{"formula": "Nb5Ru6Sn", "sg": "Immm", "xc": "r2SCAN", "imaginary part of the dielectric constant due to interband transitions at 3 eV": 31, "imaginary part of the dielectric constant due to interband transitions at 5 eV": 14}
{"formula": "YCu6O8Br", "sg": "Fm-3m", "xc": "r2SCAN", "imaginary part of the dielectric constant due to interband transitions at 0.5 eV": 15, "imaginary part of the dielectric constant due to interband transitions at 0.75 eV": 11, "imaginary part of the dielectric constant due to interband transitions at 1 eV": 6.2, "imaginary part of the dielectric constant due to interband transitions at 1.25 eV": 4.2, "imaginary part of the dielectric constant due to interband transitions at 1.5 eV": 5.7, "imaginary part of the dielectric constant due to interband transitions at 2 eV": 5.6}
{"formula": "Pd2Ag3Au4", "sg": "C2/m", "xc": "r2SCAN", "imaginary part of the dielectric constant due to interband transitions at 0.5 eV": 89, "imaginary part of the dielectric constant due to interband transitions at 0.75 eV": 42, "imaginary part of the dielectric constant due to interband transitions at 1 eV": 18, "imaginary part of the dielectric constant due to interband transitions at 1.25 eV": 14, "imaginary part of the dielectric constant due to interband transitions at 1.5 eV": 14, "imaginary part of the dielectric constant due to interband transitions at 2 eV": 12}
{"formula": "Y2NiGaGe5", "sg": "Amm2", "xc": "r2SCAN", "imaginary part of the dielectric constant due to interband transitions at 0.5 eV": 58, "imaginary part of the dielectric constant due to interband transitions at 0.75 eV": 47, "imaginary part of the dielectric constant due to interband transitions at 1 eV": 42, "imaginary part of the dielectric constant due to interband transitions at 1.25 eV": 31, "imaginary part of the dielectric constant due to interband transitions at 1.5 eV": 23, "imaginary part of the dielectric constant due to interband transitions at 2 eV": 17}
{"formula": "Y8AuTe4Se3", "sg": "R-3m", "xc": "r²SCAN+rVV10", "imaginary part of the dielectric constant due to interband transitions at 0.5 eV": 32, "imaginary part of the dielectric constant due to interband transitions at 0.75 eV": 36, "imaginary part of the dielectric constant due to interband transitions at 1 eV": 22, "imaginary part of the dielectric constant due to interband transitions at 1.25 eV": 13, "imaginary part of the dielectric constant due to interband transitions at 1.5 eV": 9.0, "imaginary part of the dielectric constant due to interband transitions at 2 eV": 6.8}
{"formula": "Ti3SiN4", "sg": "Pm-3m", "xc": "r2SCAN", "imaginary part of the dielectric constant due to interband transitions at 0.5 eV": 85, "imaginary part of the dielectric constant due to interband transitions at 0.75 eV": 23, "imaginary part of the dielectric constant due to interband transitions at 1 eV": 14, "imaginary part of the dielectric constant due to interband transitions at 1.25 eV": 10, "imaginary part of the dielectric constant due to interband transitions at 1.5 eV": 8.5, "imaginary part of the dielectric constant due to interband transitions at 2 eV": 6.4}
{"formula": "MgPt9Sn2", "sg": "P4/mmm", "xc": "r2SCAN", "imaginary part of the dielectric constant due to interband transitions at 3 eV": 16, "imaginary part of the dielectric constant due to interband transitions at 5 eV": 7.2}
{"formula": "Y3AuZn2", "sg": "P4/mmm", "xc": "r2SCAN", "imaginary part of the dielectric constant due to interband transitions at 0.5 eV": 40, "imaginary part of the dielectric constant due to interband transitions at 0.75 eV": 43, "imaginary part of the dielectric constant due to interband transitions at 1 eV": 26, "imaginary part of the dielectric constant due to interband transitions at 1.25 eV": 22, "imaginary part of the dielectric constant due to interband transitions at 1.5 eV": 17, "imaginary part of the dielectric constant due to interband transitions at 2 eV": 15}
{"formula": "Zr4In5Ga2", "sg": "P2/m", "xc": "r2SCAN", "imaginary part of the dielectric constant due to interband transitions at 3 eV": 18, "imaginary part of the dielectric constant due to interband transitions at 5 eV": 13}
{"formula": "Sc2MoInC", "sg": "P4/mmm", "xc": "r2SCAN", "imaginary part of the dielectric constant due to interband transitions at 0.5 eV": 28, "imaginary part of the dielectric constant due to interband transitions at 0.75 eV": 35, "imaginary part of the dielectric constant due to interband transitions at 1 eV": 22, "imaginary part of the dielectric constant due to interband transitions at 1.25 eV": 18, "imaginary part of the dielectric constant due to interband transitions at 1.5 eV": 23, "imaginary part of the dielectric constant due to interband transitions at 2 eV": 18}
{"formula": "ordered W0.875Mo0.125", "sg": "R-3m", "xc": "r2SCAN", "imaginary part of the dielectric constant due to interband transitions at 0.5 eV": 18, "imaginary part of the dielectric constant due to interband transitions at 0.75 eV": 27, "imaginary part of the dielectric constant due to interband transitions at 1 eV": 20, "imaginary part of the dielectric constant due to interband transitions at 1.25 eV": 17, "imaginary part of the dielectric constant due to interband transitions at 1.5 eV": 19, "imaginary part of the dielectric constant due to interband transitions at 2 eV": 26}
{"formula": "Hf2Au2Al", "sg": "Cmmm", "xc": "r2SCAN", "imaginary part of the dielectric constant due to interband transitions at 0.5 eV": 73, "imaginary part of the dielectric constant due to interband transitions at 0.75 eV": 54, "imaginary part of the dielectric constant due to interband transitions at 1 eV": 33, "imaginary part of the dielectric constant due to interband transitions at 1.25 eV": 24, "imaginary part of the dielectric constant due to interband transitions at 1.5 eV": 19, "imaginary part of the dielectric constant due to interband transitions at 2 eV": 16}
{"formula": "VMoRhIr", "sg": "Pmmm", "xc": "r2SCAN", "imaginary part of the dielectric constant due to interband transitions at 0.5 eV": 37, "imaginary part of the dielectric constant due to interband transitions at 0.75 eV": 22, "imaginary part of the dielectric constant due to interband transitions at 1 eV": 25, "imaginary part of the dielectric constant due to interband transitions at 1.25 eV": 37, "imaginary part of the dielectric constant due to interband transitions at 1.5 eV": 36, "imaginary part of the dielectric constant due to interband transitions at 2 eV": 43}
{"formula": "SrRh6Ga12", "sg": "R-3m", "xc": "r2SCAN", "imaginary part of the dielectric constant due to interband transitions at 0.5 eV": 70, "imaginary part of the dielectric constant due to interband transitions at 0.75 eV": 48, "imaginary part of the dielectric constant due to interband transitions at 1 eV": 30, "imaginary part of the dielectric constant due to interband transitions at 1.25 eV": 24, "imaginary part of the dielectric constant due to interband transitions at 1.5 eV": 21, "imaginary part of the dielectric constant due to interband transitions at 2 eV": 19}
{"formula": "La2Y2Mg", "sg": "C2/m", "xc": "r2SCAN", "imaginary part of the dielectric constant due to interband transitions at 0.5 eV": 73, "imaginary part of the dielectric constant due to interband transitions at 0.75 eV": 61, "imaginary part of the dielectric constant due to interband transitions at 1 eV": 48, "imaginary part of the dielectric constant due to interband transitions at 1.25 eV": 37, "imaginary part of the dielectric constant due to interband transitions at 1.5 eV": 29, "imaginary part of the dielectric constant due to interband transitions at 2 eV": 18}
{"formula": "BaSn2Ge2", "sg": "I4/mmm", "xc": "r2SCAN", "imaginary part of the dielectric constant due to interband transitions at 0.5 eV": 35, "imaginary part of the dielectric constant due to interband transitions at 0.75 eV": 38, "imaginary part of the dielectric constant due to interband transitions at 1 eV": 69, "imaginary part of the dielectric constant due to interband transitions at 1.25 eV": 38, "imaginary part of the dielectric constant due to interband transitions at 1.5 eV": 21, "imaginary part of the dielectric constant due to interband transitions at 2 eV": 25}
{"formula": "Zr2AsPS2", "sg": "Imm2", "xc": "r2SCAN", "imaginary part of the dielectric constant due to interband transitions at 0.5 eV": 17, "imaginary part of the dielectric constant due to interband transitions at 0.75 eV": 9.5, "imaginary part of the dielectric constant due to interband transitions at 1 eV": 7.4, "imaginary part of the dielectric constant due to interband transitions at 1.25 eV": 6.1, "imaginary part of the dielectric constant due to interband transitions at 1.5 eV": 5.7, "imaginary part of the dielectric constant due to interband transitions at 2 eV": 9.4}
{"formula": "La2Rh6P", "sg": "Fm-3m", "xc": "r2SCAN", "imaginary part of the dielectric constant due to interband transitions at 3 eV": 17, "imaginary part of the dielectric constant due to interband transitions at 5 eV": 12}
{"formula": "La2YCoBi", "sg": "P4/mmm", "xc": "r²SCAN+rVV10", "imaginary part of the dielectric constant due to interband transitions at 3 eV": 17, "imaginary part of the dielectric constant due to interband transitions at 5 eV": 8.4}
{"formula": "LaBiS", "sg": "P4/nmm", "xc": "r²SCAN+rVV10", "imaginary part of the dielectric constant due to interband transitions at 0.5 eV": 14, "imaginary part of the dielectric constant due to interband transitions at 0.75 eV": 12, "imaginary part of the dielectric constant due to interband transitions at 1 eV": 5.1, "imaginary part of the dielectric constant due to interband transitions at 1.25 eV": 3.7, "imaginary part of the dielectric constant due to interband transitions at 1.5 eV": 3.3, "imaginary part of the dielectric constant due to interband transitions at 2 eV": 5.6}
{"formula": "TbCd2", "sg": "P6/mmm", "xc": "r2SCAN", "imaginary part of the dielectric constant due to interband transitions at 0.5 eV": 21, "imaginary part of the dielectric constant due to interband transitions at 0.75 eV": 18, "imaginary part of the dielectric constant due to interband transitions at 1 eV": 23, "imaginary part of the dielectric constant due to interband transitions at 1.25 eV": 20, "imaginary part of the dielectric constant due to interband transitions at 1.5 eV": 22, "imaginary part of the dielectric constant due to interband transitions at 2 eV": 11}
{"formula": "Y2Pt3Zn", "sg": "Fmmm", "xc": "r2SCAN", "imaginary part of the dielectric constant due to interband transitions at 3 eV": 14, "imaginary part of the dielectric constant due to interband transitions at 5 eV": 6.5}
{"formula": "Y3ZnTe2", "sg": "Immm", "xc": "r²SCAN+rVV10", "imaginary part of the dielectric constant due to interband transitions at 0.5 eV": 24, "imaginary part of the dielectric constant due to interband transitions at 0.75 eV": 22, "imaginary part of the dielectric constant due to interband transitions at 1 eV": 22, "imaginary part of the dielectric constant due to interband transitions at 1.25 eV": 17, "imaginary part of the dielectric constant due to interband transitions at 1.5 eV": 14, "imaginary part of the dielectric constant due to interband transitions at 2 eV": 8.7}
{"formula": "Sr2Au2Ga", "sg": "C2/c", "xc": "r2SCAN", "imaginary part of the dielectric constant due to interband transitions at 0.5 eV": 74, "imaginary part of the dielectric constant due to interband transitions at 0.75 eV": 57, "imaginary part of the dielectric constant due to interband transitions at 1 eV": 36, "imaginary part of the dielectric constant due to interband transitions at 1.25 eV": 26, "imaginary part of the dielectric constant due to interband transitions at 1.5 eV": 21, "imaginary part of the dielectric constant due to interband transitions at 2 eV": 11}